With PBE, we obtain for monoclinic ordered PtGe₀.₂₅Si₀.₇₅ [Pm] an atomic volume of 15.8 Å^3/atom.

With LDA, we obtain for BiSbTe3 [P21/m] (+1% biaxial strain in the (001) plane) an atomic volume of 32.6 Å^3/atom.

With SevenNet-0 (machine-learned potential), we obtain for hexagonal Ni₆GeSi₂ [P6̄2m] a min. optical phonon freq. at Γ (imag. as negative) of 107.4 cm⁻¹.

Calculations on MoN [P63/mmc] (+1.5% shear strain between [11-20] and [1-100]) with PBE yield a density of states within about 0.2 eV of the Fermi energy of 0.395 states/eV per atom, an E_strain of 1.503 meV atom⁻¹ and a shear stress of 3.067 GPa.

With PBE+D3(BJ), we obtain for monoclinic ordered BiSbSe₁.₅Te₁.₅ [Cm] (+1.12% shear strain between [001] and [010]) an average distance from each atom to its closest neighbor of 2.900 Å, a shortest Bi–neighbor distance in the first coordination shell of 2.914 Å and a longest Bi–neighbour distance in the first coordination sphere of 3.159 Å.

With rigid-ion Morse (force field), we obtain for orthorhombic ordered Ba₀.₅Sr₀.₅Zr₀.₅Ti₀.₅O₃ [Pmm2] (remark: doubtful) an atomic volume of 13.6 Å^3/atom.

With PBE, we obtain for trigonal Co₇Ir₃ [P3m1] an atomic volume of 12.3 Å^3/atom.

Calculations on rhombohedral KBaI₃ [R3̄] with r2SCAN yield a formation enthalpy of -2.04 eV/atom.